Computed values

| Crystal | Space group | System | Method | Remark | Result |
|---|---|---|---|---|---|
| Sc4RuAu2Ga | R-3m | - | DFT (PBEsol) | - | density of states within about 0.2 eV of the Fermi level 0.632 states/eV per atom; shear modulus (Hill average) 39.74 GPa; Young's modulus (Hill average) 107.1 GPa; elastic constant C11 179.0 GPa; elastic constant C12 95.57 GPa; elastic constant C13 75.12 GPa |
| HfTaSTe₃ | P3m1 | - | DFT (r2SCAN) | - | density of states within about 0.2 eV of the Fermi level 0.575 states/eV per atom |
| Ba₂LaCoO₆ | Fm3̄m | +2% biaxial strain in the (001) plane | vdW-DF2 | - | density of states within about 0.2 eV of the Fermi level 0.575 states/eV per atom; spin polarisation near the Fermi level -99.58 %; largest spin moment on one atom 1.290 μB |
| YTi2Al4 | I4/mmm | - | WC | - | density of states within about 0.2 eV of the Fermi level 1.023 states/eV per atom |
| RhAlCu2 | Pmm2 | -2% biaxial strain in the (001) plane | hybrid DFT (HSE06) | - | density of states within about 0.2 eV of the Fermi level 0.287 states/eV per atom; energy relative to the unstrained cell 9.949 meV/atom; mean in-plane stress, positive in tension -6.042 GPa |
| Zr₆AlCrO₂ | Amm2 | at 8 GPa | DFT (PBEsol) | - | density of states within about 0.2 eV of the Fermi level 0.691 states/eV per atom |
| Zr₄W | I4/m | - | GAM | - | density of states within about 0.2 eV of the Fermi level 1.414 states/eV per atom |
| VS₃ | Cmcm | - | rVV10 | not the ground state; doubtful: a missing or small moment may come from starting with too little spin, or none | density of states within about 0.2 eV of the Fermi level 0.630 states/eV per atom |